First-principles data

r2SCAN meta-GGA gives a Zn atom (bonded to 4 O; 3.50 Å from the defect) at an O vacancy holding one H (charge +1; as H on metal; the missing O was bonded to 1 In, 1 Ga and 1 Zn; nearest metals Zn at 1.9 Å, In at 2.1 Å, Ga at 2.7 Å, Zn at 3.4 Å and Zn at 3.4 Å) in InGaZnO4 in a low-density amorphous state at 5.53 g/cm³ (remark: such values missed their lab check; a learned potential made the glass; includes a lasting rearrangement of the glass) a ⁶⁷Zn quadrupolar coupling constant C_Q of 31.0 MHz and an EFG asymmetry parameter η of 0.57.